First-principles data

- Al(CH3)2 + TaCl5 → Al(CH3)2Cl + TaCl4 reaction with all species adsorbed on Al-terminated Al3Ta(110): rev-vdW-DF2 (remark: this method missed its lab check) activation barrier from the separately adsorbed reactants 0.02 eV
- 4H-SiC in P63mc, Cl on C's site next to interstitial O, 4H polytype, charge +3, C1 symmetry, local vibrational mode: the only one, an asymmetric C-O-Si stretch: PBEsol at r2SCAN's lattice (remark: the structure may be metastable in r2SCAN) harmonic wavenumber 1178 cm-1
- zinc-blende Si0.5Ge0.5, Fe_i defect, alloy with ordered site occupancy, spin-only moment 3 μ_B at charge state +1, 2 μ_B at charge state 0: r2SCAN meta-GGA (remark: from an extrapolated curve; such barriers missed their lab check, and real ones can be far lower) classical capture barrier from the configuration-coordinate curves (electron capture at charge +1) 0.91 eV, classical capture barrier from the configuration-coordinate curves (hole capture at charge 0) 0.00 eV
- an O vacancy with added 2 H near the interface of amorphous Al2O3 on amorphous InGaZn4O7, 2.2 Å into the amorphous InGaZn4O7 from interface 1: r2SCAN meta-GGA (remark: one site in one model; one charge is only metastable; the glass itself may hold the carrier; the same calculation in HSE06 missed its lab check) transition level above valence band of amorphous InGaZn4O7 (+2/0) 1.53 eV
- gas-phase reaction [Y(OMe)3]2 → 2 Y(OMe)3: a collision-limit estimate on ωB97M(2)//PBE0-D3(BJ) (remark: not checked against measurements) log10 of an upper bound on the high-pressure rate constant in s⁻¹ (200 °C) -6.9, log10 of an upper bound on the high-pressure rate constant in s⁻¹ (300 °C) -2.0, log10 of an upper bound on the high-pressure rate constant in s⁻¹ (400 °C) 1.5
- alpha-cristobalite SiO2 (101) surface carrying 4.9 × 10¹⁴ NH2/cm², band of the antisymmetric C-H stretch of CH3 bonded to Si (6 modes per cell) at the reacting site after the step N-H* + SiMe3(NMe2) → N-SiMe3* + HNMe2, A_cell = 1.6 nm²: DFT (PBEsol) (remark: not checked against measurements; one of several forms of this termination; the product may have lower forms) infrared intensity (per cell, field normal to the surface) 14 km/mol
- ionizing collision of an electron with a free TiHCl molecule producing TiH + Cl⁺ + 2e: r2SCAN-D4//ωB97X-D3(BJ) (remark: not checked against measurements) thermochemical threshold energy at 0 K 17.88 eV
- W (110), bare, reaction Hf(OtBu)4 → Hf(OtBu)3* + OtBu* (Hf(OtBu)4 = tetrakis(tert-butoxo)hafnium) at a full inhibitor layer of pyridine (bound by pyridine → C5H4N* + ½ H2; 4.7 per nm²), less one molecule per cell,, slab cell with a surface area of 1.48 nm²: optB88-vdW//r2SCAN+rVV10 (remark: not checked against measurements; from a constrained structure, not a true saddle; the inhibitors move aside, over an unknown barrier) transition-state energy (relative to the separated reactants) 2.50 eV, activation barrier (from the adsorbed state) 3.87 eV, shift of the transition-state energy by the inhibitor (inhibited less uninhibited surface, each at its best site) 4.92 eV